Calculated properties

Measurements on Co (P63/mmc) find a work function of 4.97 eV (measured in UHV). PBE predicts that the (10-10) face of hcp cobalt metal (P6<sub>3</sub>/mmc) (13.0 Å thick) has a work function φ of 4.71 eV.
LDA gives Ru<sub>2</sub>CoNiAl<sub>2</sub> intermetallic (P2/m) an electronic DOS in a window of about ±0.4 eV centered on the Fermi energy of 0.937 states/eV per atom and a largest single-site spin moment (m<sub>max</sub>) of 0.000 μB.
vdW-DF-cx predicts that S incorporated on the N sublattice (SN) (next to 6 Nb) in ordered Ta<sub>0.25</sub>Nb<sub>0.75</sub>N (P-6m2) (1 of 16 replaced) (remark: doubtful: it includes the strain energy of another functional's geometry) has a substitutional energy of 2.46 eV.
rigid-ion Morse (force field) gives Sn<sub>4</sub>SiGe<sub>3</sub>O<sub>16</sub> (Immm) a compression modulus of 250 GPa.
r2SCAN gives a neutral vacant Ir site (VIr) in TiIr<sub>2</sub>Al intermetallic (P4/mmm) (cell size N<sub>atoms</sub> = 32) a mean outward relaxation of the nearest neighbours around the defect of -0.049 Å and a largest displacement magnitude among host-lattice atoms of 0.119 Å.
PBEsol predicts that ordered AlAs<sub>0.8</sub>Sb<sub>0.2</sub> (I-4m2) has a calculated maximum bandgap in the neighbourhood of the Fermi energy of 1.040 eV and a calculated HOMO-LUMO gap of 1.040 eV.
r2SCAN gives the (110) face of Ni<sub>2</sub>ZnGa intermetallic (P4/mmm) (4.0 Å thick) a work function φ of 4.68 eV.
PBEsol gives the (001) face of aluminium (Al) (Fm-3m) (4.0 Å thick) an electronic DOS in a window of about ±0.2 eV centered on the Fermi energy of 0.535 states/eV per atom.
PBEsol gives Ga incorporated on the Li sublattice (GaLi) in Heusler InAg<sub>2</sub>Li (Fm-3m) (1 of 8 replaced) a lattice constant a of 6.490 Å, an average nearest-neighbor distance at the 8-coordinate dopant site of 2.787 Å and a relative variation of the volume per atom of 0.601 %.
r2SCAN gives BeCdZnSe3 (P3m1) a mean atomic volume of 22.8 A^3/atom.
PBEsol gives a neutral vacant Fe site (VFe) (site 1 of 2) in iron cobalt boride Fe<sub>3</sub>CoB<sub>4</sub> (Amm2) (cell size N<sub>atoms</sub> = 24) a mean outward relaxation of the nearest neighbours around the defect of -0.030 Å and a largest displacement magnitude among host-lattice atoms of 0.071 Å.
r2SCAN+rVV10 gives the (11-20) surface of Al2PSb (R3m) (10.3 Å film) an ionisation energy of 5.19 eV.